First-principles data

SnHgCuAgS4 (I-4), at 300 K by DFT-r2SCAN → median free path of the heat carriers 27 nm, median phonon group velocity (heat-carrying modes) 1.5 km s⁻¹, median relaxation time of heat-carrying phonons 17 ps
wurtzite-stannite ZnCu2SiSe4, at 600 K by DFT-r2SCAN → median free path of the heat carriers 73 nm, median phonon group velocity (heat-carrying modes) 2.2 km s⁻¹, median relaxation time of heat-carrying phonons 24 ps
CaCu(AsO4)(OH) (P212121), at 300 K by DFT-r2SCAN → median free path of the heat carriers 20 nm, median phonon group velocity (heat-carrying modes) 3.0 km s⁻¹, median relaxation time of heat-carrying phonons 6.5 ps
TiFe2Ba3O9 (P63mc), at 600 K by r²SCAN+U → median free path of the heat carriers 11 nm, median phonon group velocity (heat-carrying modes) 3.0 km s⁻¹, median relaxation time of heat-carrying phonons 2.8 ps
PbNa6O5 (I4mm), at 300 K by DFT-r2SCAN → median free path of the heat carriers 19 nm, median phonon group velocity (heat-carrying modes) 2.7 km s⁻¹, median relaxation time of heat-carrying phonons 6.0 ps
double perovskite MoCoBa2O6, at 300 K by r²SCAN+U → median free path of the heat carriers 26 nm, median phonon group velocity (heat-carrying modes) 2.9 km s⁻¹, median relaxation time of heat-carrying phonons 8.4 ps
Al6Sr4O12S (I-43m), at 300 K by DFT-r2SCAN → median free path of the heat carriers 2.7 nm, median phonon group velocity (heat-carrying modes) 2.4 km s⁻¹, median relaxation time of heat-carrying phonons 1.3 ps
Mg2GeSe4 (I-42m), at 600 K by r²SCAN+rVV10 → median free path of the heat carriers 16 nm, median phonon group velocity (heat-carrying modes) 1.8 km s⁻¹, median relaxation time of heat-carrying phonons 8.3 ps
inverse trirutile WCr2O6, at 300 K by r²SCAN+U → median free path of the heat carriers 160 nm, median phonon group velocity (heat-carrying modes) 3.8 km s⁻¹, median relaxation time of heat-carrying phonons 32 ps
Hf2N2Se (P63/mmc), at 300 K by DFT-r2SCAN → median free path of the heat carriers 38 nm, median phonon group velocity (heat-carrying modes) 2.4 km s⁻¹, median relaxation time of heat-carrying phonons 18 ps
beta-V2O5, at 300 K by r²SCAN+rVV10 → median free path of the heat carriers 19 nm, median phonon group velocity (heat-carrying modes) 3.3 km s⁻¹, median relaxation time of heat-carrying phonons 5.8 ps
Ba2GeTe2S2 (P21/m), at 300 K by r²SCAN+rVV10 → median free path of the heat carriers 22 nm, median phonon group velocity (heat-carrying modes) 1.6 km s⁻¹, median relaxation time of heat-carrying phonons 11 ps
CeVO4 (I41/amd), at 300 K by r²SCAN+U → median free path of the heat carriers 35 nm, median phonon group velocity (heat-carrying modes) 3.3 km s⁻¹, median relaxation time of heat-carrying phonons 10 ps
NaMnP (P4/nmm), at 600 K by DFT-r2SCAN → median free path of the heat carriers 14 nm, median phonon group velocity (heat-carrying modes) 2.9 km s⁻¹, median relaxation time of heat-carrying phonons 4.2 ps
Li2SrSnS4 (I-42m), at 300 K by DFT-r2SCAN → median free path of the heat carriers 17 nm, median phonon group velocity (heat-carrying modes) 2.4 km s⁻¹, median relaxation time of heat-carrying phonons 6.4 ps
Mn9Zn3O16 (P-4m2), at 300 K by r²SCAN+U → median free path of the heat carriers 99 nm, median phonon group velocity (heat-carrying modes) 3.3 km s⁻¹, median relaxation time of heat-carrying phonons 23 ps
Ca2Bi2O2S3 (C2/m), at 300 K by DFT-r2SCAN → median free path of the heat carriers 17 nm, median phonon group velocity (heat-carrying modes) 2.1 km s⁻¹, median relaxation time of heat-carrying phonons 8.0 ps
InAlTe3 (Cc), at 600 K by r²SCAN+rVV10 → median free path of the heat carriers 31 nm, median phonon group velocity (heat-carrying modes) 1.6 km s⁻¹, median relaxation time of heat-carrying phonons 18 ps
Li2TeO4 (P4122), at 300 K by DFT-r2SCAN → median free path of the heat carriers 46 nm, median phonon group velocity (heat-carrying modes) 2.8 km s⁻¹, median relaxation time of heat-carrying phonons 13 ps
half-Heusler BiPdDy, at 300 K by DFT-r2SCAN → median free path of the heat carriers 35 nm, median phonon group velocity (heat-carrying modes) 1.8 km s⁻¹, median relaxation time of heat-carrying phonons 15 ps
Ta2NiO6 (P321), at 600 K by r²SCAN+U → median free path of the heat carriers 37 nm, median phonon group velocity (heat-carrying modes) 2.9 km s⁻¹, median relaxation time of heat-carrying phonons 12 ps
HgPb2O2Cl2 (C2/m), at 300 K by r²SCAN+rVV10 → median free path of the heat carriers 4.9 nm, median phonon group velocity (heat-carrying modes) 1.3 km s⁻¹, median relaxation time of heat-carrying phonons 4.1 ps
PdPr2BaO5 (P4/mbm), at 300 K by DFT-r2SCAN → median free path of the heat carriers 7.2 nm, median phonon group velocity (heat-carrying modes) 2.4 km s⁻¹, median relaxation time of heat-carrying phonons 4.1 ps
W3MoTe2Se6 (P-6m2), at 300 K by r²SCAN+rVV10 → median free path of the heat carriers 130 nm, median phonon group velocity (heat-carrying modes) 2.5 km s⁻¹, median relaxation time of heat-carrying phonons 46 ps